Calculated properties

orthorhombic titanium disilicide in Cmcm, C bound to the Ti vacancy, C adjacent to 3 Si and 2 Ti | PBEsol on rescaled r2SCAN geometries (remark: not checked against measurements) | binding energy of interstitial C to the vacancy (positive if they attract, without zero-point energy): 0.58 eV | binding energy of interstitial C to the vacancy (positive if they attract, with zero-point energy from r2SCAN): 0.58 eV